Computed values

compound & space group & functional & remark & result \\
\hline
MoAl$_5$ & R$\bar{3}$c, #167 & RPBE + Boltzmann transport & the same calculation in r2SCAN missed its lab check & a-axis electron mean free path at 295 K, ρλ/ρ$_{ph}$ 10.4 nm; electron mean free path in the c direction at 295 K, as the ρλ product over the electron-phonon resistivity 9.15 nm; λ$_e$ along a (current-weighted, T = 295 K) 11.3 nm; current-weighted electron mean free path along the c axis at 295 K 10.7 nm \\
CsCl-type LuPd & Pm-3m & PBEsol + Boltzmann transport & the same calculation in r2SCAN missed its lab check; the phonons aren't converged & EMFP at 295 K (ρλ product / phonon-limited resistivity) 10.5 nm; current-weighted mean electron scattering length λ$_{mfp}$ at 295 K 10.9 nm \\
Pd$_2$Si & P$\bar{6}$2m, #189 & RPBE + Boltzmann transport & the same calculation in r2SCAN missed its lab check; the phonons aren't converged & a-axis electron mean free path at 295 K, ρλ/ρ$_{ph}$ 8.13 nm; electron mean free path in the c direction at 295 K, as the ρλ product over the electron-phonon resistivity 7.18 nm; λ$_e$ along a (current-weighted, T = 295 K) 8.45 nm; current-weighted electron mean free path along the c axis at 295 K 7.76 nm \\
blue gold (In$_2$Au) & - & r2SCAN + Boltzmann transport & this method missed its lab check & EMFP at 295 K (ρλ product / phonon-limited resistivity) 14.4 nm; current-weighted mean electron scattering length λ$_{mfp}$ at 295 K 15.6 nm \\
Os2Al3 & I4/mmm & r2SCAN + Boltzmann transport & this method missed its lab check & a-axis electron mean free path at 295 K, ρλ/ρ$_{ph}$ 12.3 nm; electron mean free path in the c direction at 295 K, as the ρλ product over the electron-phonon resistivity 9.96 nm; λ$_e$ along a (current-weighted, T = 295 K) 14.3 nm; current-weighted electron mean free path along the c axis at 295 K 9.86 nm \\
Mo$_3$B$_2$ & P4/mbm, #127 & r2SCAN + SOC + Boltzmann transport & the same calculation in r2SCAN missed its lab check & a-axis electron mean free path at 295 K, ρλ/ρ$_{ph}$ 4.36 nm; electron mean free path in the c direction at 295 K, as the ρλ product over the electron-phonon resistivity 3.78 nm; λ$_e$ along a (current-weighted, T = 295 K) 4.87 nm; current-weighted electron mean free path along the c axis at 295 K 4.34 nm \\
AlNb$_2$C MAX phase & - & r2SCAN + Boltzmann transport & this method missed its lab check & a-axis electron mean free path at 295 K, ρλ/ρ$_{ph}$ 8.37 nm; electron mean free path in the c direction at 295 K, as the ρλ product over the electron-phonon resistivity 7.15 nm; λ$_e$ along a (current-weighted, T = 295 K) 9.41 nm; current-weighted electron mean free path along the c axis at 295 K 7.81 nm \\
fluorite-type PtAl2 & Fm-3m & r2SCAN + SOC + Boltzmann transport & the same calculation in r2SCAN missed its lab check & EMFP at 295 K (ρλ product / phonon-limited resistivity) 11.3 nm; current-weighted mean electron scattering length λ$_{mfp}$ at 295 K 12.3 nm \\